DFT results

SnZnSSe in R3m, No. 160, 2D slab, 3 ML | rSCAN (remark: doubtful) | electron affinity: 3.98 eV